tetragonal-phase (P4mm) BaTiO₃(001) with RuO₂-terminated SrRuO₃(001) top and bottom contacts shorted together, 17 cation planes thick, ending in BaO, cubic perovskite SrRuO3 strained to fit the film, abrupt single-domain model
functional: TASK on r2SCAN+rVV10 geometries
remark: not checked against measurements; sensitive to spin
out-of-plane electric field in the film (negative if it opposes the polarization): -2.6 MV/cm